Compound  Case  Functional  Remark  Fermi level above the monoclinic HfO₂ VBM at which charge states -1 and -2 have equal formation energy [eV]
O vacancy adjacent to 2 Al atoms substituted for 2 Hf atoms near the monoclinic HfO₂(001)–amorphous SiO₂ interface  at a depth of 0.2 Å in monoclinic HfO₂ from interface 1  HSE06  one site in one model; includes a wider rearrangement of the stack; this method missed its lab check  4.34